Computed values

## clean (111) surface of iridium, surface Ir atom (bonded to 9 Ir, and to S of the adsorbate; 0.1 Å above the adsorbate-free surface's top heavy atom; one of 3 alike) beside adsorbed atomic S, coverage 0.98 per nm²
r2SCAN on r2SCAN+rVV10 geometries results
ground-state QTAIM charge of Ir: 0.02 e
Q_Bader of Ir (final state, incl. core-hole charge): -0.14 e